DFT results

Within Stillinger-Weber (force field), hexagonal SZn (space group P6₃mc, #186) (under uniaxial strain of +0.5% in the [11̄00] direction) is found to have a strain energy Es of 0.092 meV/atom and a uniaxial stress (+ tensile, − compressive) of 0.296 GPa.

monoclinic F₈Sn₂Zr (space group C2/m, #12) was studied in HSE06 hybrid DFT, where its computed minimum direct band gap equals 5.081 eV.

Within GGA-PBEsol, Sr2Cu3O5 (space group Cmmm) is found to have a mean density of states in a window of roughly ±0.2 eV centred on EF of 0.315 states/eV per atom.

Within HSE06 hybrid DFT, TaNbIn (space group I4mm) is found to have a computed band gap of 0.00 eV.

RuPd2NiGe2 (space group P-4m2) was studied in r2SCAN meta-GGA, where its a-axis lattice constant equals 3.675 Å, its lattice parameter c equals 6.396 Å, its crystallographic density Dx equals 9.954 g/cm³ and its average nearest-neighbour interatomic distance equals 2.428 Å.

tetragonal InO₄Sb (space group I4₁/amd, #141) was studied in GGA-PBEsol, where its mean atomic volume equals 13.6 Å^3/atom.

orthorhombic Ag₂FeS₄V (space group Amm2, #38) was studied in rev-vdW-DF2 (remark: not the ground state; doubtful: it includes the strain energy of another functional's geometry), where its E_form equals -0.40 eV per atom.

delta-NbNi₃ (+0.8% (010) biaxial strain) was studied in HSE06 hybrid DFT, where its computed band gap equals 0.00 eV.

tetragonal BeHgTe₄Zn₂ (space group P4̄2m, #111) was studied in GGA-PBEsol, where its mean atomic volume equals 27.8 Å^3/atom.

Within DFT-LDA, ZnHgTi2O6 (space group R3) (remark: doubtful) is found to have an electron effective mass m* of 1.62 m_e.

Within r2SCAN meta-GGA, trigonal ordered MgS₀.₅Te₀.₅ (space group P3m1, #156) (biaxially strained by +2.25% in the (0001) plane, cell otherwise fixed) is found to have a strain energy Es of 8.739 meV/atom and a half-trace of the in-plane stress tensor (compression negative) of 2.170 GPa.

Within r2SCAN+rVV10, kesterite Cu2ZnGeS4 (space group I-4) (+2% biaxial strain in the (100) plane) is found to have a computed minimum direct band gap of 0.976 eV. When unstrained Cu2ZnGeS4 (kesterite, I-4) is measured, the band gap is 1.85 eV (direct).

orthorhombic CuMgO₂ (space group Cmme, #67) (under uniaxial strain of +1.5% in the [010] direction) was studied in r2SCAN meta-GGA, where its a-axis lattice constant equals 5.989 Å, its lattice parameter b equals 8.347 Å, its lattice parameter c equals 3.006 Å, its crystallographic density Dx equals 5.297 g/cm³, its average nearest-neighbour interatomic distance equals 2.021 Å and its largest Cu–ligand distance in the first coordination shell equals 2.087 Å.

Within GGA-PBEsol, orthorhombic Ir₂O₈TiV (space group Immm, #71) is found to have an E_form of -1.79 eV per atom.

monoclinic PbSe₆Sn₅ (space group C2/m, #12) (+1.2% shear, axes [001] and [010]) was studied in PET-OMat-S (machine-learned potential), where its lowest zone-center optical phonon frequency (negative if imaginary) equals -39.27 cm^-1.

Within GGA-PBEsol, orthorhombic BaCdP₂Sr (space group Cmc2₁, #36) is found to have a computed band gap of 0.90 eV.